DFT results

formula  space group  case  functional  result  experimental value
D022 VPt₃  -  +1.5% uniaxial strain along [110], other dimensions held  r2SCAN  DOS near EF (about ±0.2 eV) 0.777 states/eV per atom; average vF 3.888 10⁵ m/s; spin polarization near the Fermi level 44.96 %; maximum local spin moment 1.383 μB; elastic strain energy 4.570 meV atom⁻¹; tension-positive uniaxial stress 6.358 GPa  unstrained VPt3 (phase not stated): ordered moment 1 μB (for V, 1.7 K, atomically ordered)
ScIn₂AlN₄  #166  -  PBEsol  V/N 11.2 A^3/atom  -
LaCu₂In₃  #191  -  PBEsol  elastic stiffness constant C33 146.9 GPa; elastic stiffness constant C44 50.13 GPa; VRH Poisson's ratio 0.275; longitudinal sound velocity vl (polycrystalline) 4.125 km s⁻¹; aggregate shear-wave velocity VS 2.297 km s⁻¹; θD^el 276.9 K  -
Sr₂TiPbO₆  #225  -  r2SCAN  V/N 13.4 A^3/atom  -
Pb₄SSe₂Te  #160  at 6 GPa  GFN1-xTB (tight binding)  V/N 24.8 A^3/atom  -
In2Al2PSb3  Pmm2  -  MACE-MPA-0 (machine-learned potential)  aggregate shear-wave velocity VS 2.165 km s⁻¹; θD^el 231.9 K  -
VWO₅  #85  -  rVV10  G_VRH 30.65 GPa; polycrystalline Young's modulus (Hill) 69.61 GPa; elastic stiffness constant C11 115.4 GPa; elastic stiffness constant C12 -9.95 GPa; elastic stiffness constant C13 18.52 GPa; elastic stiffness constant C33 32.40 GPa  -
silver(I) nitrate  #167  +1.5% shear strain between [0001] and [11-20]  mBEEF  elastic strain energy 0.072 meV atom⁻¹; shear stress 0.116 GPa  -